First-principles data

| formula | case | functional | remark | E_act vs. separately adsorbed reactants [eV] |
|---|---|---|---|---|
| reaction Ru(C2H5)Cp(CO)2* + O* → Ru(C2H5)Cp(CO)* + CO2* on Ru(0001) precovered with 5.0 O per nm² | cell cross-section 1.59 nm^2 | rev-vdW-DF2 | this method missed its lab check on clean surfaces' barriers; the barrier may be too low, as DFT didn't follow the whole path; DFT didn't follow the whole path | 1.42 |
| the reaction Al(CH3)2* + MoOF4* → Al(CH3)2F* + MoOF3* on Mo(110) | - | rev-vdW-DF2 | this method missed its lab check; only an estimate, as no saddle converged | 0.10 |